First-principles data

HSE06 on r2SCAN geometries predicts that an In atom (neighbours O at 1.98, 2.05, 2.11 and 2.20 Å; nearest metal Zn at 3.26 Å; 2.74 Å from the defect) at interstitial H (charge 0; as H on metal; nearest metals Zn at 1.8 Å, In at 2.7 Å, In at 3.0 Å, Zn at 3.4 Å and Zn at 3.5 Å) in low-density amorphous InGaZnO$_{4}$ (5.24 g/cm³) (remark: a learned potential made the glass; this method's Ga and In couplings were 30 to 70% too small in two measured radicals; the isotropic part lacks core polarization; this form is never the stable one in HSE06) has an isotropic ¹¹⁵In hyperfine coupling of -65.1 MHz, a principal ¹¹⁵In hyperfine value (smallest in size) of -63.8 MHz, a principal ¹¹⁵In hyperfine value (middle in size) of -64.5 MHz and a principal ¹¹⁵In hyperfine value (largest in size) of -66.9 MHz.